Simulation summary

Ru(CH2CHCHCH2)(PhEt) adsorbed on Ru(10-15) precovered with 5.9 O per nm², 1.69 nm² cell, PhEt: ethylbenzene by rev-vdW-DF2 (remark: this method missed its lab check on clean surfaces; the layer rearranges into a higher form than its reference, and a lower one may exist; the search may have missed a lower arrangement of the layer) -> adsorption energy (negative if bound) -2.95 eV, change in adsorption energy from the clean surface (positive if weaker) 1.57 eV
C<sub>2</sub>H<sub>6</sub> on the θ-CuAl<sub>2</sub>(101) surface terminated by Al and Cu by rev-vdW-DF2 (remark: this method missed its lab check) -> adsorption energy (negative if bound) -0.20 eV, formation energy (against CH4(g) and H2(g)) 0.51 eV
SiH<sub>3</sub>CH<sub>3</sub>* on Co–Si-terminated CoSi(100) with 1.9 preadsorbed Cp groups per nm², lateral cell area: 1.56 nm² by rev-vdW-DF2 (remark: this method missed its lab check on clean surfaces; it may split as it lands) -> adsorption energy (negative if bound) -1.22 eV
CO adsorbed on hydroxylated α-quartz SiO<sub>2</sub>(10-10) (7.6 vicinal SiOH nm⁻²), molecular adsorbate, areal density 0.76 nm⁻² by ωB97M-V//r²SCAN+rVV10 (remark: the same calculation in r2SCAN+rVV10 missed its lab check) -> adsorption energy (negative if bound) -0.19 eV
SiHCl3 adsorbed on Ni/Si-terminated NiSi(111) precovered with 1.9 (EtCp) per nm², 1.54 nm² cell by RPBE//rev-vdW-DF2 (remark: the same calculation in rev-vdW-DF2 missed its lab check on clean surfaces) -> adsorption energy (negative if bound) 0.31 eV
NiI2 adsorbed on Al-terminated NiAl(100) by rev-vdW-DF2 (remark: this method missed its lab check) -> adsorption energy (negative if bound) -5.50 eV, formation energy (against Ni(s), HI(g) and H2(g)) -4.61 eV
bare m-HfO<sub>2</sub>(-111) with adsorbed CH<sub>3</sub>, molecular adsorbate, areal density 0.76 nm⁻² by rev-vdW-DF2//r²SCAN+rVV10 (remark: not checked against measurements) -> adsorption energy (negative if bound) -0.48 eV
Ir(CH2CHCH2)(CO)3 adsorbed on Ir(211) precovered with 7.7 CO per nm², 1.82 nm² cell by optB88-vdW//rev-vdW-DF2 (remark: the same calculation in rev-vdW-DF2 missed its lab check on clean surfaces; an adsorbed state may be short-lived; it may split as it lands) -> adsorption energy (negative if bound) -2.53 eV, change in adsorption energy from the clean surface (positive if weaker) 1.30 eV
atomic I adsorbed on Rh(111) precovered with 2.5 Me-amd per nm², 1.57 nm² cell, Me-amd: N,N'-dimethylacetamidinate by RPBE//rev-vdW-DF2 (remark: the same calculation in rev-vdW-DF2 missed its lab check on clean surfaces) -> adsorption energy (negative if bound) -2.46 eV
Co(CO)4 adsorbed on Al/Co-terminated CoAl(110) precovered with 4.4 CO per nm², 0.91 nm² cell by rev-vdW-DF2 (remark: this method missed its lab check on clean surfaces; an adsorbed state may be short-lived; it may split as it lands) -> adsorption energy (negative if bound) -3.54 eV, change in adsorption energy from the clean surface (positive if weaker) 0.36 eV
Mo(CH<sub>2</sub>CHCH<sub>2</sub>)<sub>4</sub> on the (110) surface of molybdenum precovered with 9.1 CO species per nm², lateral cell area: 1.75 nm² by optB88-vdW//rev-vdW-DF2 (remark: the same calculation in rev-vdW-DF2 missed its lab check on clean surfaces; includes a transfer of charge that depends on the cell, and is probably overstated) -> adsorption energy (negative if bound) -1.13 eV
C2H4 adsorbed on bare MgO(100), coverage 0.71 per nm², intact by r²SCAN+rVV10 -> adsorption energy (negative if bound) -0.32 eV